Simulation summary

At the r²SCAN+rVV10 level, Fd-3m Si(110) on R-3m Sr3V2O8(01-12) shows a work of separation of 1.40 J/m2, a minimum distance across the interface d_min of 1.75 Å and an interfacial dipole shift of 2.19 eV.
According to r²SCAN+rVV10 with HSE06 band edges, Pnma Mg2SiO4(100) on Pmn21 Cu2ZnSiS4(110) has a valence band step from Cu2ZnSiS4 to Mg2SiO4 of -2.55 eV and a conduction band step from Cu2ZnSiS4 to Mg2SiO4 of 1.53 eV.
According to r2SCAN, KBeAs (C2/m) has an elastic shear modulus of 14 GPa and a tensile modulus of 36 GPa.
At the HSE06 + spin-orbit coupling level, the InAs/In0.3125Al0.6875As0.5625Sb0.4375 interface, coherently strained to (001)-oriented InP shows a conduction band step from InAs to In0.3125Al0.6875As0.5625Sb0.4375 of 1.12 eV, a valence band step from In0.3125Al0.6875As0.5625Sb0.4375 to InAs of -0.0571 eV, a calculated bandgap of InAs of 0.319 eV and a calculated bandgap of In0.3125Al0.6875As0.5625Sb0.4375 of 1.38 eV.
At the r²SCAN+rVV10 level, cubic VH2(111)/B2 YAg(111) shows a work of separation of 1.82 J/m2, a minimum distance across the interface d_min of 2.33 Å and a ΔΦ (VH2 relative to YAg) of 1.15 eV.
At the r²SCAN+rVV10 level, SiC(111)B (F-43m)/cubic ZrO2(111) shows a work of separation of 2.63 J/m2, a minimum distance across the interface d_min of 1.95 Å and an interfacial dipole shift of 1.83 eV.
At the dielectric-dependent PBE0 level, the a-BPO4/GaN insulator-semiconductor interface (remark: a learned potential made the glass) shows a calculated E_g (insulator) of 10.1 eV.
According to r²SCAN+rVV10, α-Al(100)/cubic YZn(100) has a work of separation of 2.38 J/m2, a minimum distance across the interface d_min of 2.87 Å and a ΔΦ (Al relative to YZn) of 1.10 eV.
At the HSE06 + spin-orbit coupling level, Al0.625Ga0.375N/In0.0625Al0.9375N on AlN(10−10) shows a conduction band step from Al0.625Ga0.375N to In0.0625Al0.9375N of 0.119 eV, a calculated bandgap of Al0.625Ga0.375N of 4.71 eV and a calculated bandgap of In0.0625Al0.9375N of 5.04 eV.
According to r2SCAN, a (100)-oriented Pd4P surface (Cmmm) has a workfunction of 4.72 eV.
At the r²SCAN+rVV10 with HSE06 band edges level, the rock-salt TbAs(100)/cubic SrS(100) interface (remark: this method failed a lab check: a barrier's change between two metals on one substrate; 4f levels left out) shows an n-type SBH of 1.01 eV and a p-type SBH of 2.40 eV.
According to r²SCAN+rVV10, Fm-3m Ag(100) on P42/mnm GeO2(100) (remark: this method failed a lab check: work of separation) has a work of separation of 0.748 J/m2.